Relaxed structures from a DFT study of these cases:
- a 2-atom Ta cluster on TiN(111), with a full layer of F in the places of the next N
- a single Ta adatom on TiN(111), with a full layer of F in the places of the next N
- a 3-atom Ta cluster on TiN(111), with a full layer of F in the places of the next N

They can include metastable forms and reference structures, such as a clean host or a free molecule. Learned potentials proposed many of the starting structures, and made any amorphous part.

A slab (F12N36O12Ta2Ti48, net moment 0.5 μB), relaxed in r2SCAN+rVV10 with the first 48 atoms held:
110
Lattice="10.3475 0 0 -5.1737 8.9612 0 0 0 27.9" pbc="T T F"
O 1.725 0 2
O 6.898 0 2
O -0.862 1.494 2
O 4.311 1.494 2
O 1.725 2.987 2
O 6.898 2.987 2
O -0.862 4.481 2
O 4.311 4.481 2
O -3.449 5.974 2
O 1.725 5.974 2
O -0.862 7.468 2
O 4.311 7.468 2
Ti 3.449 0 2.95
Ti 8.623 0 2.95
Ti 0.862 1.494 2.95
Ti 6.036 1.494 2.95
Ti -1.725 2.987 2.95
Ti 3.449 2.987 2.95
Ti 0.862 4.481 2.95
Ti 6.036 4.481 2.95
Ti -1.725 5.974 2.95
Ti 3.449 5.974 2.95
Ti -4.312 7.468 2.95
Ti 0.862 7.468 2.95
N 0 0 4.17
N 5.174 0 4.17
N 2.587 1.494 4.17
N 7.761 1.494 4.17
N 0 2.987 4.17
N 5.174 2.987 4.17
N -2.587 4.481 4.17
N 2.587 4.481 4.17
N 0 5.974 4.17
N 5.174 5.974 4.17
N -2.587 7.468 4.17
N 2.587 7.468 4.17
Ti 1.725 0 5.389
Ti 6.898 0 5.389
Ti -0.862 1.494 5.389
Ti 4.311 1.494 5.389
Ti 1.725 2.987 5.389
Ti 6.898 2.987 5.389
Ti -0.862 4.481 5.389
Ti 4.311 4.481 5.389
Ti -3.449 5.974 5.389
Ti 1.725 5.974 5.389
Ti -0.862 7.468 5.389
Ti 4.311 7.468 5.389
N 8.618 0.006 6.622
N 0.861 1.489 6.621
N 6.056 1.486 6.617
N -1.725 2.995 6.626
N 3.458 2.975 6.614
N 0.876 4.483 6.617
N 6.041 4.486 6.632
N -1.73 5.976 6.615
N 3.446 5.974 6.622
N 0.866 7.463 6.614
N 6.016 7.47 6.632
N -1.725 8.953 6.617
Ti 5.176 0.018 7.844
Ti 0.012 2.991 7.828
Ti 5.194 2.967 7.827
Ti -0.023 5.938 7.841
Ti -2.607 7.452 7.835
Ti 10.322 0.022 7.886
Ti 2.58 1.483 7.857
Ti 7.786 1.518 7.887
Ti -2.579 4.508 7.896
Ti 2.616 4.451 7.857
Ti 5.154 5.965 7.871
Ti 2.609 7.474 7.864
N 4.327 1.475 9.049
N 1.732 5.964 9.017
N -0.88 7.451 8.977
N 1.713 0.002 9.076
N 6.923 0.008 9.063
N 9.464 1.452 9.121
N 1.727 3.025 9.083
N 6.887 2.959 9.098
N -0.867 4.527 9.1
N 4.302 4.49 9.087
N -3.415 5.976 9.12
N 4.314 7.478 9.116
Ti 0.863 1.539 10.138
Ti 3.505 2.941 10.143
Ti -1.675 3.015 10.136
Ti 6.018 4.456 10.139
Ti 0.837 7.457 10.126
Ti 6.007 1.389 10.25
Ti 0.864 4.561 10.207
Ti -4.293 7.472 10.174
Ti -1.67 8.907 10.17
Ti 3.342 6.06 10.291
Ti -1.664 6.108 10.391
Ti 3.363 8.855 10.383
F 7.724 4.432 11.342
F 0.132 0.036 11.386
F 2.549 1.516 11.355
F 7.742 1.654 11.371
F 0.014 3.027 11.421
F 5.19 2.986 11.411
F 2.638 4.329 11.365
F 5.224 5.941 11.404
Ta -0.531 7.998 12.426
F -1.566 6.335 12.53
Ta 2.055 7.108 12.517
F 3.202 8.628 12.654
F 4.792 0.617 13.439
F 1.818 5.587 13.59

A slab (F12N36O12Ta2Ti48), relaxed in RPBE with the first 48 atoms held:
110
Lattice="10.3475 0 0 -5.1737 8.9612 0 0 0 27.9" pbc="T T F"
O 1.725 0 2
O 6.898 0 2
O -0.862 1.494 2
O 4.311 1.494 2
O 1.725 2.987 2
O 6.898 2.987 2
O -0.862 4.481 2
O 4.311 4.481 2
O -3.449 5.974 2
O 1.725 5.974 2
O -0.862 7.468 2
O 4.311 7.468 2
Ti 3.449 0 2.95
Ti 8.623 0 2.95
Ti 0.862 1.494 2.95
Ti 6.036 1.494 2.95
Ti -1.725 2.987 2.95
Ti 3.449 2.987 2.95
Ti 0.862 4.481 2.95
Ti 6.036 4.481 2.95
Ti -1.725 5.974 2.95
Ti 3.449 5.974 2.95
Ti -4.312 7.468 2.95
Ti 0.862 7.468 2.95
N 0 0 4.17
N 5.174 0 4.17
N 2.587 1.494 4.17
N 7.761 1.494 4.17
N 0 2.987 4.17
N 5.174 2.987 4.17
N -2.587 4.481 4.17
N 2.587 4.481 4.17
N 0 5.974 4.17
N 5.174 5.974 4.17
N -2.587 7.468 4.17
N 2.587 7.468 4.17
Ti 1.725 0 5.389
Ti 6.898 0 5.389
Ti -0.862 1.494 5.389
Ti 4.311 1.494 5.389
Ti 1.725 2.987 5.389
Ti 6.898 2.987 5.389
Ti -0.862 4.481 5.389
Ti 4.311 4.481 5.389
Ti -3.449 5.974 5.389
Ti 1.725 5.974 5.389
Ti -0.862 7.468 5.389
Ti 4.311 7.468 5.389
N 0.864 7.465 6.65
N 8.617 0.005 6.66
N 0.86 1.494 6.662
N 6.048 1.493 6.655
N -1.723 2.993 6.662
N 3.459 2.979 6.658
N 0.873 4.475 6.657
N 6.038 4.484 6.667
N -1.727 5.977 6.652
N 3.447 5.972 6.66
N 6.017 7.469 6.658
N -1.724 8.956 6.651
Ti 5.178 0.015 7.912
Ti 10.33 0.009 7.93
Ti 2.585 1.485 7.907
Ti 7.772 1.514 7.931
Ti 0.001 2.992 7.921
Ti 5.193 2.974 7.914
Ti -2.582 4.493 7.93
Ti 2.609 4.461 7.915
Ti -0.005 5.948 7.895
Ti 5.164 5.971 7.931
Ti -2.614 7.466 7.894
Ti 2.594 7.467 7.921
N 4.326 1.471 9.141
N 1.722 5.974 9.11
N -0.867 7.463 9.078
N -3.465 8.957 9.147
N 1.723 8.96 9.142
N 9.471 1.479 9.19
N 1.728 3.012 9.182
N 6.894 2.966 9.194
N -0.853 4.513 9.169
N 4.309 4.482 9.178
N -3.431 5.986 9.174
N 4.318 7.469 9.177
Ti 6.023 1.41 10.345
Ti 0.868 1.493 10.26
Ti 3.495 2.938 10.257
Ti -1.694 3.026 10.266
Ti 6.038 4.485 10.262
Ti 0.875 4.56 10.318
Ti -1.689 6.048 10.313
Ti 3.368 6.031 10.332
Ti -4.315 7.475 10.29
Ti 0.825 7.455 10.29
Ti -1.703 8.915 10.251
Ti 3.391 8.916 10.33
F 0.038 0.007 11.579
F 2.556 1.487 11.551
F 7.797 1.573 11.559
F 0.018 3.021 11.566
F 5.2 3.001 11.565
F 2.665 4.351 11.553
F -2.563 4.532 11.557
F 5.214 5.973 11.579
Ta -0.523 8.103 12.744
Ta 1.944 6.989 12.851
F 4.954 0.821 13.549
F -1.608 6.779 13.558
F 2.971 8.381 13.584
F 1.532 5.402 13.784

A slab (F12N36O12Ta2Ti48), relaxed in PBEsol with the first 48 atoms held:
110
Lattice="10.3475 0 0 -5.1737 8.9612 0 0 0 27.9" pbc="T T F"
O 1.725 0 2
O 6.898 0 2
O -0.862 1.494 2
O 4.311 1.494 2
O 1.725 2.987 2
O 6.898 2.987 2
O -0.862 4.481 2
O 4.311 4.481 2
O -3.449 5.974 2
O 1.725 5.974 2
O -0.862 7.468 2
O 4.311 7.468 2
Ti 3.449 0 2.95
Ti 8.623 0 2.95
Ti 0.862 1.494 2.95
Ti 6.036 1.494 2.95
Ti -1.725 2.987 2.95
Ti 3.449 2.987 2.95
Ti 0.862 4.481 2.95
Ti 6.036 4.481 2.95
Ti -1.725 5.974 2.95
Ti 3.449 5.974 2.95
Ti -4.312 7.468 2.95
Ti 0.862 7.468 2.95
N 0 0 4.17
N 5.174 0 4.17
N 2.587 1.494 4.17
N 7.761 1.494 4.17
N 0 2.987 4.17
N 5.174 2.987 4.17
N -2.587 4.481 4.17
N 2.587 4.481 4.17
N 0 5.974 4.17
N 5.174 5.974 4.17
N -2.587 7.468 4.17
N 2.587 7.468 4.17
Ti 1.725 0 5.389
Ti 6.898 0 5.389
Ti -0.862 1.494 5.389
Ti 4.311 1.494 5.389
Ti 1.725 2.987 5.389
Ti 6.898 2.987 5.389
Ti -0.862 4.481 5.389
Ti 4.311 4.481 5.389
Ti -3.449 5.974 5.389
Ti 1.725 5.974 5.389
Ti -0.862 7.468 5.389
Ti 4.311 7.468 5.389
N 8.62 0.006 6.612
N 0.858 1.492 6.613
N 6.054 1.489 6.605
N -1.726 2.994 6.614
N 3.458 2.978 6.602
N 0.871 4.481 6.608
N 6.041 4.487 6.62
N -1.731 5.975 6.607
N 3.45 5.975 6.61
N 0.867 7.463 6.602
N 6.02 7.471 6.618
N -1.727 8.955 6.605
Ti 5.176 0.013 7.821
Ti 2.581 1.489 7.833
Ti 0.003 2.995 7.823
Ti 5.189 2.969 7.815
Ti 2.611 4.459 7.832
Ti -0.02 5.944 7.824
Ti -2.603 7.457 7.823
Ti 2.611 7.473 7.841
Ti 10.327 0.016 7.862
Ti 7.779 1.508 7.86
Ti -2.58 4.502 7.873
Ti 5.164 5.972 7.851
N 6.919 0.008 9.035
N 4.329 1.474 9.022
N 1.732 3.017 9.049
N 1.728 5.964 8.99
N -0.875 7.455 8.954
N -3.46 8.959 9.048
N 9.464 1.453 9.092
N 6.894 2.966 9.066
N -0.868 4.535 9.083
N 4.302 4.487 9.053
N -3.413 5.983 9.097
N 4.31 7.476 9.08
Ti 0.872 1.525 10.104
Ti 3.499 2.943 10.106
Ti -1.681 3.013 10.106
Ti 0.883 4.526 10.149
Ti 6.017 4.464 10.108
Ti 0.845 7.465 10.075
Ti 6.023 7.474 10.135
Ti -1.675 8.927 10.11
Ti 6.025 1.429 10.184
Ti 3.359 6.032 10.212
Ti -1.679 6.083 10.3
Ti 3.384 8.886 10.295
F 2.558 1.512 11.33
F 7.745 1.641 11.344
F 2.643 4.34 11.34
F 7.717 4.416 11.318
F 0.139 0.03 11.365
F 0.015 3.017 11.382
F 5.182 2.99 11.374
F 5.22 5.95 11.379
Ta -0.517 7.982 12.375
F -1.576 6.341 12.452
Ta 2.031 7.104 12.477
F 3.192 8.598 12.642
F 4.802 0.582 13.41
F 1.768 5.592 13.553

A slab (F12N36O12Ta3Ti48), relaxed in r2SCAN+rVV10 with the first 48 atoms held:
111
Lattice="10.3475 0 0 -5.1737 8.9612 0 0 0 27.9" pbc="T T F"
O 1.725 0 2
O 6.898 0 2
O -0.862 1.494 2
O 4.311 1.494 2
O 1.725 2.987 2
O 6.898 2.987 2
O -0.862 4.481 2
O 4.311 4.481 2
O -3.449 5.974 2
O 1.725 5.974 2
O -0.862 7.468 2
O 4.311 7.468 2
Ti 3.449 0 2.95
Ti 8.623 0 2.95
Ti 0.862 1.494 2.95
Ti 6.036 1.494 2.95
Ti -1.725 2.987 2.95
Ti 3.449 2.987 2.95
Ti 0.862 4.481 2.95
Ti 6.036 4.481 2.95
Ti -1.725 5.974 2.95
Ti 3.449 5.974 2.95
Ti -4.312 7.468 2.95
Ti 0.862 7.468 2.95
N 0 0 4.17
N 5.174 0 4.17
N 2.587 1.494 4.17
N 7.761 1.494 4.17
N 0 2.987 4.17
N 5.174 2.987 4.17
N -2.587 4.481 4.17
N 2.587 4.481 4.17
N 0 5.974 4.17
N 5.174 5.974 4.17
N -2.587 7.468 4.17
N 2.587 7.468 4.17
Ti 1.725 0 5.389
Ti 6.898 0 5.389
Ti -0.862 1.494 5.389
Ti 4.311 1.494 5.389
Ti 1.725 2.987 5.389
Ti 6.898 2.987 5.389
Ti -0.862 4.481 5.389
Ti 4.311 4.481 5.389
Ti -3.449 5.974 5.389
Ti 1.725 5.974 5.389
Ti -0.862 7.468 5.389
Ti 4.311 7.468 5.389
N 3.446 0.014 6.615
N 0.849 1.499 6.621
N 6.033 1.495 6.615
N -1.73 3 6.617
N 3.449 2.983 6.626
N 0.864 4.484 6.636
N 6.042 4.476 6.624
N -1.712 5.982 6.628
N 3.454 5.957 6.633
N 0.868 7.469 6.62
N 6.03 7.461 6.621
N 3.437 8.952 6.615
Ti 7.78 1.506 7.84
Ti -2.591 7.489 7.827
Ti 5.154 8.95 7.845
Ti 2.552 1.506 7.865
Ti -0.022 3 7.862
Ti 5.163 3.003 7.868
Ti -2.57 4.507 7.867
Ti 2.589 4.459 7.88
Ti 0.028 5.993 7.892
Ti 5.185 5.959 7.872
Ti 2.587 7.429 7.861
Ti -0.007 8.948 7.858
N 4.299 1.494 9.038
N 6.901 2.984 9.025
N 1.726 8.951 9.014
N 1.699 0.008 9.062
N 9.468 1.521 9.059
N 1.754 2.988 9.116
N -0.88 4.463 9.115
N 4.305 4.481 9.124
N -3.444 5.965 9.089
N 1.716 5.998 9.129
N 4.315 7.437 9.08
N -0.827 7.48 9.081
Ti 3.482 0.01 10.149
Ti 8.598 0.014 10.126
Ti 0.811 1.498 10.149
Ti -4.298 7.466 10.141
Ti 6.034 1.478 10.181
Ti 0.866 4.477 10.164
Ti -1.707 6.024 10.154
Ti 3.437 5.967 10.217
Ti 3.574 2.928 10.306
Ti 8.519 2.926 10.269
Ti 6.032 4.362 10.256
Ti 0.889 7.622 10.373
F 2.436 1.487 11.41
F -0.026 2.995 11.407
F 2.55 4.481 11.421
F -2.489 4.594 11.433
F 0.008 5.947 11.398
F 5.199 6.018 11.395
F -2.639 7.467 11.405
F -5.118 8.932 11.378
Ta 4.933 0.321 12.526
Ta 7.502 0.332 12.564
Ta 5.788 2.78 12.635
F 7.694 2.314 13.226
F 4.3 3.621 13.415
F 2.929 7.886 13.659
F -1.049 8.551 14.08

A slab (F12N36O12Ta3Ti48, net moment 0.6 μB), relaxed in r2SCAN+rVV10 with the first 48 atoms held:
111
Lattice="10.3475 0 0 -5.1737 8.9612 0 0 0 27.9" pbc="T T F"
O 1.725 0 2
O 6.898 0 2
O -0.862 1.494 2
O 4.311 1.494 2
O 1.725 2.987 2
O 6.898 2.987 2
O -0.862 4.481 2
O 4.311 4.481 2
O -3.449 5.974 2
O 1.725 5.974 2
O -0.862 7.468 2
O 4.311 7.468 2
Ti 3.449 0 2.95
Ti 8.623 0 2.95
Ti 0.862 1.494 2.95
Ti 6.036 1.494 2.95
Ti -1.725 2.987 2.95
Ti 3.449 2.987 2.95
Ti 0.862 4.481 2.95
Ti 6.036 4.481 2.95
Ti -1.725 5.974 2.95
Ti 3.449 5.974 2.95
Ti -4.312 7.468 2.95
Ti 0.862 7.468 2.95
N 0 0 4.17
N 5.174 0 4.17
N 2.587 1.494 4.17
N 7.761 1.494 4.17
N 0 2.987 4.17
N 5.174 2.987 4.17
N -2.587 4.481 4.17
N 2.587 4.481 4.17
N 0 5.974 4.17
N 5.174 5.974 4.17
N -2.587 7.468 4.17
N 2.587 7.468 4.17
Ti 1.725 0 5.389
Ti 6.898 0 5.389
Ti -0.862 1.494 5.389
Ti 4.311 1.494 5.389
Ti 1.725 2.987 5.389
Ti 6.898 2.987 5.389
Ti -0.862 4.481 5.389
Ti 4.311 4.481 5.389
Ti -3.449 5.974 5.389
Ti 1.725 5.974 5.389
Ti -0.862 7.468 5.389
Ti 4.311 7.468 5.389
N 8.62 0.012 6.616
N 0.86 1.493 6.607
N 6.014 1.494 6.635
N 3.448 2.984 6.628
N 8.618 2.981 6.611
N 0.875 4.477 6.608
N 6.034 4.464 6.628
N -1.72 5.964 6.622
N 3.456 5.984 6.616
N -4.294 7.468 6.617
N 0.859 7.484 6.629
N -1.723 8.958 6.63
Ti 2.589 1.486 7.844
Ti 7.717 1.505 7.849
Ti 0.018 5.965 7.824
Ti 5.196 5.974 7.828
Ti 5.178 8.934 7.835
Ti 5.15 0.007 7.91
Ti 0.003 3.001 7.851
Ti 5.156 2.976 7.904
Ti 2.604 4.508 7.854
Ti 7.754 4.462 7.866
Ti -2.558 7.44 7.866
Ti 2.595 7.484 7.85
N 1.742 0.007 9.021
N 9.463 1.499 8.991
N 1.723 2.993 9.016
N -0.859 4.46 9.04
N 6.89 0.018 9.101
N 6.902 2.98 9.12
N 4.282 4.447 9.096
N -3.448 5.994 9.089
N 1.736 5.968 9.059
N -0.893 7.506 9.126
N 4.346 7.455 9.054
N 4.33 1.486 9.184
Ti 6.022 4.506 10.144
Ti -1.684 5.92 10.141
Ti 3.473 6.008 10.139
Ti 0.869 7.431 10.131
Ti 8.665 0.036 10.152
Ti 0.816 1.502 10.171
Ti -1.664 2.957 10.239
Ti 0.845 4.415 10.181
Ti -4.3 7.569 10.223
Ti 3.316 2.923 10.252
Ti 3.309 0.122 10.386
Ti 6.165 1.504 10.4
F 5.038 3.101 11.382
F 7.693 4.531 11.387
F 2.641 4.58 11.397
F 0.026 5.992 11.405
F 5.179 5.985 11.393
F -2.545 7.269 11.418
F 2.546 7.388 11.391
F 0.022 8.848 11.373
Ta 1.089 0.437 12.547
F 3.061 0.554 12.508
Ta 8.611 1.111 12.504
F 6.746 1.74 12.505
Ta 0.168 2.888 12.531
F 4.576 8.643 13.462
F 0.356 3.979 14.078

A slab (F12N36O12Ta3Ti48), relaxed in RPBE with the first 48 atoms held:
111
Lattice="10.3475 0 0 -5.1737 8.9612 0 0 0 27.9" pbc="T T F"
O 1.725 0 2
O 6.898 0 2
O -0.862 1.494 2
O 4.311 1.494 2
O 1.725 2.987 2
O 6.898 2.987 2
O -0.862 4.481 2
O 4.311 4.481 2
O -3.449 5.974 2
O 1.725 5.974 2
O -0.862 7.468 2
O 4.311 7.468 2
Ti 3.449 0 2.95
Ti 8.623 0 2.95
Ti 0.862 1.494 2.95
Ti 6.036 1.494 2.95
Ti -1.725 2.987 2.95
Ti 3.449 2.987 2.95
Ti 0.862 4.481 2.95
Ti 6.036 4.481 2.95
Ti -1.725 5.974 2.95
Ti 3.449 5.974 2.95
Ti -4.312 7.468 2.95
Ti 0.862 7.468 2.95
N 0 0 4.17
N 5.174 0 4.17
N 2.587 1.494 4.17
N 7.761 1.494 4.17
N 0 2.987 4.17
N 5.174 2.987 4.17
N -2.587 4.481 4.17
N 2.587 4.481 4.17
N 0 5.974 4.17
N 5.174 5.974 4.17
N -2.587 7.468 4.17
N 2.587 7.468 4.17
Ti 1.725 0 5.389
Ti 6.898 0 5.389
Ti -0.862 1.494 5.389
Ti 4.311 1.494 5.389
Ti 1.725 2.987 5.389
Ti 6.898 2.987 5.389
Ti -0.862 4.481 5.389
Ti 4.311 4.481 5.389
Ti -3.449 5.974 5.389
Ti 1.725 5.974 5.389
Ti -0.862 7.468 5.389
Ti 4.311 7.468 5.389
N 6.033 1.495 6.65
N 3.438 8.955 6.649
N 3.446 0.012 6.652
N 0.852 1.499 6.652
N -1.728 2.998 6.653
N 3.45 2.984 6.66
N 0.865 4.485 6.668
N 6.042 4.476 6.658
N -1.713 5.981 6.662
N 3.455 5.959 6.664
N 0.865 7.468 6.655
N 6.03 7.462 6.654
Ti 2.557 1.507 7.918
Ti 7.773 1.508 7.899
Ti -0.017 2.998 7.914
Ti 5.167 2.999 7.922
Ti -2.575 4.504 7.919
Ti 2.591 4.464 7.931
Ti 0.025 5.989 7.947
Ti 5.185 5.96 7.927
Ti 2.586 7.432 7.909
Ti -2.592 7.485 7.881
Ti -0.003 8.953 7.914
Ti 5.159 8.955 7.897
N 1.7 0.008 9.137
N 4.308 1.494 9.123
N 9.468 1.519 9.135
N 6.895 2.977 9.116
N 1.725 8.956 9.099
N 1.751 2.989 9.191
N -0.876 4.47 9.189
N 4.31 4.479 9.197
N -3.444 5.966 9.167
N 1.718 6 9.204
N 4.315 7.44 9.153
N -0.83 7.481 9.161
Ti 3.472 0.012 10.237
Ti 8.599 0.008 10.213
Ti 0.815 1.497 10.248
Ti -4.298 7.466 10.244
Ti 6.031 1.472 10.315
Ti 8.54 2.949 10.337
Ti 6.039 4.377 10.338
Ti 0.872 4.481 10.265
Ti -1.712 6.019 10.255
Ti 3.441 5.965 10.304
Ti 3.549 2.935 10.376
Ti 0.893 7.61 10.455
F -5.127 8.937 11.534
F 2.431 1.497 11.571
F -0.029 2.99 11.559
F 2.561 4.5 11.581
F -2.492 4.595 11.597
F 0.012 5.95 11.555
F 5.182 6.018 11.554
F -2.633 7.469 11.566
Ta 4.926 0.277 12.712
Ta 7.507 0.253 12.729
Ta 5.811 2.733 12.849
F 7.724 2.237 13.471
F 4.377 3.587 13.745
F 2.894 7.748 13.806
F -1.023 8.526 14.322

A slab (F12N36O12Ta3Ti48), relaxed in PBEsol with the first 48 atoms held:
111
Lattice="10.3475 0 0 -5.1737 8.9612 0 0 0 27.9" pbc="T T F"
O 1.725 0 2
O 6.898 0 2
O -0.862 1.494 2
O 4.311 1.494 2
O 1.725 2.987 2
O 6.898 2.987 2
O -0.862 4.481 2
O 4.311 4.481 2
O -3.449 5.974 2
O 1.725 5.974 2
O -0.862 7.468 2
O 4.311 7.468 2
Ti 3.449 0 2.95
Ti 8.623 0 2.95
Ti 0.862 1.494 2.95
Ti 6.036 1.494 2.95
Ti -1.725 2.987 2.95
Ti 3.449 2.987 2.95
Ti 0.862 4.481 2.95
Ti 6.036 4.481 2.95
Ti -1.725 5.974 2.95
Ti 3.449 5.974 2.95
Ti -4.312 7.468 2.95
Ti 0.862 7.468 2.95
N 0 0 4.17
N 5.174 0 4.17
N 2.587 1.494 4.17
N 7.761 1.494 4.17
N 0 2.987 4.17
N 5.174 2.987 4.17
N -2.587 4.481 4.17
N 2.587 4.481 4.17
N 0 5.974 4.17
N 5.174 5.974 4.17
N -2.587 7.468 4.17
N 2.587 7.468 4.17
Ti 1.725 0 5.389
Ti 6.898 0 5.389
Ti -0.862 1.494 5.389
Ti 4.311 1.494 5.389
Ti 1.725 2.987 5.389
Ti 6.898 2.987 5.389
Ti -0.862 4.481 5.389
Ti 4.311 4.481 5.389
Ti -3.449 5.974 5.389
Ti 1.725 5.974 5.389
Ti -0.862 7.468 5.389
Ti 4.311 7.468 5.389
N 3.446 0.011 6.603
N 0.852 1.5 6.607
N 6.032 1.496 6.603
N -1.728 2.999 6.606
N 3.449 2.985 6.615
N 0.865 4.485 6.623
N 6.041 4.477 6.612
N -1.713 5.98 6.616
N 3.454 5.96 6.618
N 0.866 7.467 6.61
N 6.032 7.461 6.61
N 3.438 8.953 6.602
Ti 2.561 1.506 7.839
Ti 7.775 1.507 7.818
Ti -0.017 2.996 7.84
Ti 5.164 3.004 7.847
Ti -2.577 4.498 7.845
Ti 5.181 5.959 7.849
Ti 2.587 7.435 7.839
Ti -2.585 7.483 7.811
Ti -0.006 8.951 7.835
Ti 5.158 8.956 7.82
Ti 2.591 4.469 7.857
Ti 0.023 5.989 7.869
N 1.698 0.008 9.027
N 4.304 1.494 9.014
N 9.467 1.521 9.031
N 6.895 2.978 9.006
N 4.312 7.438 9.05
N 1.727 8.955 8.99
N 1.751 2.989 9.08
N -0.877 4.47 9.078
N 4.311 4.476 9.09
N -3.444 5.966 9.058
N 1.719 6.003 9.101
N -0.827 7.484 9.054
Ti 3.462 0.011 10.103
Ti 8.612 0.014 10.075
Ti 0.817 1.495 10.109
Ti 6.03 1.472 10.142
Ti 0.868 4.481 10.127
Ti -1.707 6.02 10.117
Ti -4.302 7.466 10.102
Ti 3.541 2.935 10.234
Ti 8.544 2.956 10.194
Ti 6.039 4.382 10.2
Ti 3.449 5.952 10.168
Ti 0.876 7.608 10.302
F -5.119 8.939 11.344
F 2.443 1.494 11.375
F -0.021 2.992 11.367
F 2.551 4.49 11.388
F -2.495 4.585 11.399
F 0.005 5.947 11.367
F 5.193 6.017 11.364
F -2.64 7.462 11.37
Ta 4.934 0.294 12.474
Ta 7.488 0.3 12.511
Ta 5.786 2.744 12.592
F 7.678 2.264 13.198
F 4.296 3.56 13.382
F 2.853 7.804 13.565
F -0.987 8.542 14.063
